{"formula": "P21/c ZrO₂ with 3.12% of the cations replaced by Mg and 3.12% by Mo", "case": "no applied stress, one SQS realization with cell contents Zr₃₀MgMoO₆₄", "xc": "r2SCAN+rVV10", "mean Bader charge of Mo [e]": 2.85}